formula & symmetry & method & result \\
\hline
barium americate & C2/c & r²SCAN & nearest-neighbour bond length d(Am–O) 2.17 Å; nearest-neighbour bond length d(Ba–O) 2.72 Å \\
Ba₃ScTi₂O₉ & P3̄m1 & HSE06 & largest sphere-integrated O moment magnitude 0.23 μB \\